Simulation summary

We ran r2SCAN on an O atom (neighbours Ga at 1.89 Å (which has 4 O), Ga at 1.91 Å (5 O), Zn at 2.04 Å (4 O), In at 2.42 Å (5 O)) in low-density a-InGaZnO$_{4}$ (ρ = 5.24 g/cm³) (defect-free, quenched sample 2) (remark: not checked against measurements; a learned potential made the glass) and found that its O 1s BE shift (initial state only) vs. mean O BE of the defect-free film is 0.70 eV.